Calculated properties

Al [Fm-3m], free-standing 0.69 nm thick (111) film, thickness of 3 atomic planes; r2SCAN; relaxed interlayer distance between layers 1 and 2 from the top 2.287 Å; relaxed interlayer distance between layers 2 and 3 from the top 2.287 Å
CH3CHC* dissociation into CH2CHC* and H* on the Si-terminated C49-TiSi2(021) surface (a < c < b); RPBE//rev-vdW-DF2 (remark: not checked against measurements); energy change of the surface reaction, each species adsorbed on its own 0.11 eV
Ru(0001) with no preadsorbed species, band of the symmetric C-H stretch of CH3 bonded to three Ru (one mode per cell) at the reacting site before the step Me* + H* → CH4 (earlier: CH4 dissociates at a bond to H), computational cell 1.0 nm² in area; rev-vdW-DF2 (remark: such values missed their lab check in r2SCAN+rVV10); harmonic wavenumber 2658 cm^-1
single Rh adatom on Si(100)-(2×1), with one OH and one H on each dimer, and every OH on the same side of the row, allowing chemical reaction with the surface; HSE06+D3(BJ)//r2SCAN+rVV10 (remark: the same calculation in r2SCAN+rVV10 missed its lab check; may include a change of the surface itself; an atom lies within the surface; it reacts with the surface, and a lower structure may well be missing); energy required to remove the adatom from the surface to vacuum as a free atom 4.46 eV
a-InGaZnO4 obtained at a quenching rate of 270 K ps⁻¹, Zn atom (bonded to 4 O; 3.85 Å from the defect) at an O vacancy (charge +2; the missing O was bonded to 1 In and 2 Zn; nearest metals Zn at 2.6 Å, Zn at 2.7 Å, In at 3.1 Å, Zn at 3.5 Å and Ga at 3.6 Å); r2SCAN (remark: such values missed their lab check; a learned potential made the glass; includes a lasting rearrangement of the glass); ⁶⁷Zn quadrupole coupling constant (C_Q) 24.0 MHz; asymmetry parameter η of the electric field gradient tensor 0.19
dissociation of adsorbed CH3CN into adsorbed CH2CN and H on the Al/Co-terminated CoAl(110) surface; r2SCAN+rVV10//rev-vdW-DF2 (remark: the same calculation in rev-vdW-DF2 missed its lab check; the slab's lower magnetic state isn't used); activation energy (E_a) relative to the adsorbed reactant state 1.51 eV; E_TS − E(gas-phase reactant) -1.01 eV
aqueous oxidation of the Si-Si bond of SiH3-SiH3 (a cluster model of silicon) by HO2⁻, microsolvated by 3 additional H2O, etchant at 1 M, multistep oxidative route, not the lowest identified; DLPNO-CCSD(T)/CBS//B3LYP-D4 plus ωB97M-V/SMD solvation (remark: this method missed its lab check); effective activation Gibbs energy at 25 °C (maximum rise above the lowest preceding minimum, reactants included) 45.9 kJ mol⁻¹
H2S adsorbed at the bare (10-10) face of β-Si3N4, molecular adsorbate, areal density 0.76 nm⁻²; ωB97M-V//r2SCAN+rVV10 (remark: not checked against measurements); binding energy to the surface (negative if bound) -1.11 eV
bare (111)-oriented copper surface, ordered monolayer of the alcohol C8H18O (R-OH → RO* + ½ H2, R = octyl), 3.64 molecules/nm², 1 per cell; optB88-vdW on rev-vdW-DF2 geometries (remark: not checked against measurements); per-molecule reaction energy ΔE_r (from the uncoated surface and gaseous reactant, ΔE_r < 0 favorable) -1.14 eV
splitting of chemisorbed AlCl3 into adsorbed AlCl2 and a chlorine adatom on Al-terminated Al3Ta(110); harmonic transition-state theory on RPBE//rev-vdW-DF2; log10 k_f(200 °C) in s⁻¹ 8.5; log10 k_f(300 °C) in s⁻¹ 9.3; log10 k_f(400 °C) in s⁻¹ 9.9; log10(k_rev/s⁻¹) at 300 °C, per site at unit coverages 12.0; log10 of the reactive uptake coefficient per gas-surface collision at T = 300 °C 0.0
a-Ga-Zn-O (cation ratio Ga:Zn = 5:1), O atom (of a hydroxyl; neighbours Ga at 1.96 Å (which has 5 O), Ga at 2.02 Å (5 O), Ga at 2.30 Å (5 O); H at 0.974 Å; 0.97 Å from the defect) at interstitial H (charge -1; as a hydroxyl; nearest metals Ga at 2.5 Å, Ga at 2.6 Å, Ga at 2.6 Å, Ga at 2.7 Å and Ga at 2.8 Å); LAK on r2SCAN geometries (remark: such values missed their lab check; a learned potential made the glass; metals trap two of the electrons, and in HSE06 such forms are almost never as stable as charge +1); oxygen-17 quadrupolar coupling C_Q -7.13 MHz; asymmetry parameter η of the electric field gradient tensor 0.32
CaF2 [Fm-3m], Si on F's site; HSE06; r_min(Si–Ca), charge state q = -2 2.55 Å; displacement of Si from the lattice site in charge state -2 1.05 Å; r_min(Si–Ca), charge state q = -3 2.62 Å; displacement of Si from the lattice site in charge state -3 1.06 Å